{"formula": "LaY₂B₆", "sg": "R3̄m, No. 166", "case": "+3% biaxial strain in the (0001) plane, other dimensions held", "xc": "HSEsol", "density of states within about 0.2 eV of the Fermi level [states/eV per atom]": 0.339}
{"formula": "Ag₃Pd₅", "sg": "C2/m, No. 12", "case": "C2/m order with 54% unlike pairs", "xc": "rev-vdW-DF2", "remark": "doubtful: it includes the strain energy of another functional's geometry", "energy relative to the Imm2 order [meV/atom]": -0.336}